- TiVGe (No. 139): OFR2 (remark: doubtful: it includes the strain energy of another functional's geometry) energy of formation -0.60 eV/atom
- NiAs-type SnCu, +1.2% equibiaxial strain in (10-10): HSE03 computed band gap 0.00 eV
- Nb2RuNi (No. 123): r2SCAN+rVV10 volume 14.8 Å³/atom
- SrCdSn (No. 186): DFT (r2SCAN) energy of formation -0.63 eV/atom